{"formula": "LaY3As4", "sg": "Cmmm", "case": "neutral Y-on-La antisite, 32-atom cell", "xc": "HSE06 hybrid DFT", "electronic DOS in a window of about ±0.4 eV centered on the Fermi energy [states/eV per atom]": 0.061}
{"formula": "ordered W0.5Mo0.5Si", "sg": "P4mm, No. 99", "case": "Hf_Mo center, 1 out of 8", "xc": "SG4", "electronic DOS in a window of about ±0.4 eV centered on the Fermi energy [states/eV per atom]": 0.350}
{"formula": "NiCu7", "sg": "P2/m", "case": "neutral Cu vacancy (site 4 of 5), 32-atom cell", "xc": "v2-sregTM", "electronic DOS in a window of about ±0.4 eV centered on the Fermi energy [states/eV per atom]": 0.466}
{"formula": "PtPd2B2", "sg": "C2, No. 5", "xc": "HSE06 hybrid DFT", "electronic DOS in a window of about ±0.4 eV centered on the Fermi energy [states/eV per atom]": 0.113, "mixing enthalpy with respect to R-3c Pt3B2 and R-3c Pd3B2 [meV/atom]": -20.37}
{"formula": "orthorhombic Cu2GeSe3", "xc": "SG4", "electronic DOS in a window of about ±0.4 eV centered on the Fermi energy [states/eV per atom]": 0.200}
{"formula": "Ir4La8Ba", "sg": "P-1, No. 2", "case": "neutral N_i center, 26-atom supercell", "xc": "BEEF-vdW", "electronic DOS in a window of about ±0.4 eV centered on the Fermi energy [states/eV per atom]": 0.838}
{"formula": "Pt3IrCa2Si4", "sg": "C222, No. 21", "xc": "DFT-LDA", "electronic DOS in a window of about ±0.4 eV centered on the Fermi energy [states/eV per atom]": 0.365}
{"formula": "Zn2Ag2CaBa", "sg": "C2/m, No. 12", "xc": "vdW-DF-C09", "electronic DOS in a window of about ±0.4 eV centered on the Fermi energy [states/eV per atom]": 0.614}
{"formula": "Cu3Ba3Si2", "sg": "R-3m, No. 166", "case": "neutral Cu_Si center, 32-atom supercell", "xc": "HSE06 hybrid DFT", "electronic DOS in a window of about ±0.4 eV centered on the Fermi energy [states/eV per atom]": 0.403}
{"formula": "Al2W3Zr3C4", "sg": "P-3m1, No. 164", "case": "Hf_Zr center (6-fold site), 1 out of 12", "xc": "r2SCAN meta-GGA", "electronic DOS in a window of about ±0.4 eV centered on the Fermi energy [states/eV per atom]": 0.353}
{"formula": "Mo6VTi", "sg": "P4/mmm, No. 123", "case": "Nb_V center, 1 out of 4", "xc": "HSE06 hybrid DFT", "electronic DOS in a window of about ±0.4 eV centered on the Fermi energy [states/eV per atom]": 0.518}
{"formula": "SrAgSi", "sg": "P63/mmc", "case": "neutral C interstitial, 24-atom cell", "xc": "DFT (PBEsol)", "electronic DOS in a window of about ±0.4 eV centered on the Fermi energy [states/eV per atom]": 0.615}
{"formula": "PdSrP", "sg": "P2_13, No. 198", "case": "In_Pd center, 1 out of 8", "xc": "SCAN+rVV10", "electronic DOS in a window of about ±0.4 eV centered on the Fermi energy [states/eV per atom]": 0.380}
{"formula": "Zn10AuPt4", "sg": "C2/m, No. 12", "case": "neutral Zn_i center, 45-atom supercell", "xc": "HSE06 hybrid DFT", "electronic DOS in a window of about ±0.4 eV centered on the Fermi energy [states/eV per atom]": 0.285}
{"formula": "CuCoO3", "sg": "R-3, No. 148", "case": "neutral Co_Cu center, 40-atom supercell", "xc": "DFT-LDA", "electronic DOS in a window of about ±0.4 eV centered on the Fermi energy [states/eV per atom]": 0.848, "cell spin magnetic moment [Bohr magnetons]": 0.010, "maximum site-projected spin moment [Bohr magnetons]": 0.002}
{"formula": "Au5PdCa6", "sg": "C2/m, No. 12", "case": "Ba_Ca center (next to 6 Au and 2 Pd), 1 out of 18", "xc": "HSE06 hybrid DFT", "electronic DOS in a window of about ±0.4 eV centered on the Fermi energy [states/eV per atom]": 0.493}
{"formula": "Ti2Ru3Ga", "sg": "P4/mmm", "case": "neutral Ga vacancy, 24-atom cell", "xc": "BEEF-vdW", "electronic DOS in a window of about ±0.4 eV centered on the Fermi energy [states/eV per atom]": 0.630}
{"formula": "Cu23LiPt8", "sg": "P4/mmm, No. 123", "xc": "r2SCAN meta-GGA", "electronic DOS in a window of about ±0.4 eV centered on the Fermi energy [states/eV per atom]": 0.443}
{"formula": "Sn4AuNi2", "sg": "R-3m, No. 166", "case": "Mg_Au center, 1 out of 4", "xc": "HSE03", "electronic DOS in a window of about ±0.4 eV centered on the Fermi energy [states/eV per atom]": 0.317}
{"formula": "Au3Pd4Y", "sg": "Pmma, No. 51", "case": "Ag_Au center (site 2 of 3), 1 out of 12", "xc": "HISS", "electronic DOS in a window of about ±0.4 eV centered on the Fermi energy [states/eV per atom]": 0.227}
{"formula": "In2CoTe4", "sg": "C2, No. 5", "xc": "rMS-RPBEl", "electronic DOS in a window of about ±0.4 eV centered on the Fermi energy [states/eV per atom]": 0.245, "degree of spin polarisation around E_F [%]": -56.37, "maximum site-projected spin moment [Bohr magnetons]": 2.131}
{"formula": "Zn3AuHf4", "sg": "Pmm2, No. 25", "case": "Ti_Hf center (next to 2 Au, 6 Hf and 5 Zn), 1 out of 16", "xc": "DFT (PBEsol)", "electronic DOS in a window of about ±0.4 eV centered on the Fermi energy [states/eV per atom]": 0.887}
{"formula": "AlWTi2", "sg": "P4/mmm, No. 123", "case": "Ga_Al center, 1 out of 8", "xc": "r2SCAN meta-GGA", "electronic DOS in a window of about ±0.4 eV centered on the Fermi energy [states/eV per atom]": 0.600}
{"formula": "ZrYN2", "sg": "R-3m, No. 166", "xc": "r2SCAN+SOC", "electronic DOS in a window of about ±0.4 eV centered on the Fermi energy [states/eV per atom]": 0.218}
{"formula": "C15 TiCo2", "sg": "Fd-3m", "case": "Ir substituting for Co, 1 in 16", "xc": "SOGGA", "electronic DOS in a window of about ±0.4 eV centered on the Fermi energy [states/eV per atom]": 1.385}
{"formula": "rock-salt InSe", "sg": "Fm-3m", "case": "Li substituting for In, 1 in 16", "xc": "HSE06 hybrid DFT", "electronic DOS in a window of about ±0.4 eV centered on the Fermi energy [states/eV per atom]": 0.352}
{"formula": "Ta5Nb3C8", "sg": "R-3m", "case": "N substituting for C (site 1 of 4), 4.17% N", "xc": "r2SCAN+SOC", "electronic DOS in a window of about ±0.4 eV centered on the Fermi energy [states/eV per atom]": 0.321}
{"formula": "WC-type NbN", "case": "Mo_Nb center, 1 out of 18", "xc": "DFT (PBEsol)", "electronic DOS in a window of about ±0.4 eV centered on the Fermi energy [states/eV per atom]": 0.108}
{"formula": "SnRa2", "sg": "Fm-3m, No. 225", "case": "neutral V_Sn center, 24-atom supercell", "xc": "DFT (PBEsol)", "electronic DOS in a window of about ±0.4 eV centered on the Fermi energy [states/eV per atom]": 0.741}
{"formula": "Al5InSr4Ba", "sg": "P-6m2, No. 187", "case": "Sn_Al center (3-fold site), 1 out of 20", "xc": "r2SCAN-L", "electronic DOS in a window of about ±0.4 eV centered on the Fermi energy [states/eV per atom]": 0.571}
{"formula": "Pd7Ru", "sg": "Fm-3m, No. 225", "case": "neutral V_Pd center (next to 12 Pd), 32-atom supercell", "xc": "HLE17", "electronic DOS in a window of about ±0.4 eV centered on the Fermi energy [states/eV per atom]": 1.619}
{"formula": "Ni2Pd2GeSi", "sg": "P4mm, No. 99", "case": "neutral Ge_Pd center (next to 4 Ge, 4 Ni, 4 Pd and 1 Si), 24-atom supercell", "xc": "HSE12", "electronic DOS in a window of about ±0.4 eV centered on the Fermi energy [states/eV per atom]": 0.232}